{"compound": "La3MoC3", "space_group": "Cmcm", "method": "r²SCAN", "CIELAB lightness": 72, "colour parameter a*": -1, "yellowness (b*)": 2, "C* (CIELAB color)": 3}
{"compound": "costibite (cobalt antimony sulfide)", "method": "r²SCAN", "CIELAB lightness": 75, "colour parameter a*": 0.00, "yellowness (b*)": 3, "C* (CIELAB color)": 3}
{"compound": "Ti6TaAl5", "space_group": "Cmmm", "method": "r²SCAN", "CIELAB lightness": 81, "colour parameter a*": 0.00, "yellowness (b*)": 5, "C* (CIELAB color)": 5}
{"compound": "Zr2NbSn", "space_group": "P4/mmm", "method": "r²SCAN", "CIELAB lightness": 79, "colour parameter a*": 0.00, "yellowness (b*)": 2, "C* (CIELAB color)": 2}
{"compound": "orthorhombic Hf4AgIn", "space_group": "Cmmm, no. 65", "method": "r²SCAN", "CIELAB lightness": 77, "colour parameter a*": 4, "yellowness (b*)": 0.00, "C* (CIELAB color)": 4}
{"compound": "La3Ni4", "space_group": "Immm", "method": "r²SCAN", "CIELAB lightness": 82, "colour parameter a*": 0.00, "yellowness (b*)": 4, "C* (CIELAB color)": 4}
{"compound": "trigonal Hf3V8Mo", "space_group": "P3m1, no. 156", "method": "r²SCAN", "CIELAB lightness": 83, "colour parameter a*": 0.00, "yellowness (b*)": 1, "C* (CIELAB color)": 1}
{"compound": "La2PdZn3", "space_group": "Pmm2", "method": "r²SCAN", "CIELAB lightness": 82, "colour parameter a*": 0.00, "yellowness (b*)": 9, "C* (CIELAB color)": 9}
{"compound": "cubic ScMgAgGa", "space_group": "F-43m, no. 216", "method": "r²SCAN", "CIELAB lightness": 74, "colour parameter a*": 4, "yellowness (b*)": 1, "C* (CIELAB color)": 4}
{"compound": "tetragonal In2Ga8Al", "space_group": "P4/mmm, no. 123", "method": "r²SCAN", "CIELAB lightness": 93, "colour parameter a*": 0.00, "yellowness (b*)": -2, "C* (CIELAB color)": 2}
{"compound": "cubic BaPd3O4", "space_group": "Pm-3n, no. 223", "method": "r²SCAN", "CIELAB lightness": 65, "colour parameter a*": -1, "yellowness (b*)": -4, "C* (CIELAB color)": 4}
{"compound": "monoclinic Li2La3Pb4", "space_group": "C2/m, no. 12", "method": "r²SCAN", "CIELAB lightness": 75, "colour parameter a*": 1, "yellowness (b*)": -2, "C* (CIELAB color)": 3}
{"compound": "tetragonal ordered TaW0.8Mo0.2", "space_group": "P4/mmm, no. 123", "method": "r²SCAN", "CIELAB lightness": 75, "colour parameter a*": 4, "yellowness (b*)": 0.00, "C* (CIELAB color)": 4}
{"compound": "tetragonal MgRuZn2", "space_group": "P4/mmm, no. 123", "method": "r²SCAN", "CIELAB lightness": 69, "colour parameter a*": 3, "yellowness (b*)": -2, "C* (CIELAB color)": 4}
{"compound": "rhombohedral Au2InSb", "space_group": "R-3m, no. 166", "method": "r²SCAN", "CIELAB lightness": 91, "colour parameter a*": 0.00, "yellowness (b*)": 0.00, "C* (CIELAB color)": 0.00}
{"compound": "trigonal CoCuSb2", "space_group": "P-3m1, no. 164", "method": "r²SCAN", "CIELAB lightness": 78, "colour parameter a*": 4, "yellowness (b*)": 5, "C* (CIELAB color)": 6}
{"compound": "tetragonal Sr2Ag4SnBi3", "space_group": "P-4m2, no. 115", "method": "r2SCAN+rVV10", "CIELAB lightness": 70, "colour parameter a*": 0.00, "yellowness (b*)": -2, "C* (CIELAB color)": 2}
{"compound": "tetragonal ordered Ga0.75Al0.25", "space_group": "I4/mmm, no. 139", "method": "r²SCAN", "CIELAB lightness": 98, "colour parameter a*": 0.00, "yellowness (b*)": 0.00, "C* (CIELAB color)": 0.00}
{"compound": "tetragonal Y4RuZn3", "space_group": "P4/mmm, no. 123", "method": "r²SCAN", "CIELAB lightness": 75, "colour parameter a*": 0.00, "yellowness (b*)": 4, "C* (CIELAB color)": 4}
{"compound": "Ca2AuSn3", "space_group": "Fmmm", "method": "r²SCAN", "CIELAB lightness": 77, "colour parameter a*": -2, "yellowness (b*)": 5, "C* (CIELAB color)": 5}
{"compound": "Ta4ZnC3", "space_group": "P63/mmc", "method": "r²SCAN", "CIELAB lightness": 79, "colour parameter a*": -2, "yellowness (b*)": -3, "C* (CIELAB color)": 4}
{"compound": "orthorhombic Pd2B", "space_group": "Pnnm, no. 58", "method": "r²SCAN", "CIELAB lightness": 70, "colour parameter a*": -2, "yellowness (b*)": -3, "C* (CIELAB color)": 4}
{"compound": "rhombohedral Rh2AgB", "space_group": "R-3m, no. 166", "method": "r²SCAN", "CIELAB lightness": 78, "colour parameter a*": 1, "yellowness (b*)": 4, "C* (CIELAB color)": 4}
{"compound": "hexagonal La3Pd2Ga3", "space_group": "P-62m, no. 189", "method": "r²SCAN", "CIELAB lightness": 80, "colour parameter a*": 3, "yellowness (b*)": 5, "C* (CIELAB color)": 6}